{"formula": "CoPt₂Al₄ (0001)", "sg": "No. 166", "case": "20.3 Å film", "xc": "HSE06", "remark": "doubtful: the average over energy may be far from the value at the Fermi level itself, and can even change the other way", "density of states N(E) averaged over approximately EF ± 0.2 eV [states/eV per atom]": 0.129}
{"formula": "CoNi5Zn6", "sg": "Cmmm", "case": "(010) surface, 17.4 Å film", "xc": "PBEsol", "density of states N(E) averaged over approximately EF ± 0.2 eV [states/eV per atom]": 0.511}
{"formula": "Ca₄Au₂Ge (101̄1)", "sg": "No. 166", "case": "8.6 Å film", "xc": "r2SCAN", "density of states N(E) averaged over approximately EF ± 0.2 eV [states/eV per atom]": 0.348}
{"formula": "MgLaNi2P2", "sg": "P-3m1", "case": "(11-20) surface, 7.9 Å film", "xc": "N12", "density of states N(E) averaged over approximately EF ± 0.2 eV [states/eV per atom]": 0.630}